Calculated properties

Within hybrid DFT (HSE06), Al3BP3As [No. 25] (-0.75% isotropic strain within the (001) plane) is found to have a calculated band gap of 1.37 eV.
Ca4P2ClI [No. 166] was studied in r2SCANh+SOC, where its calculated band gap equals 2.43 eV.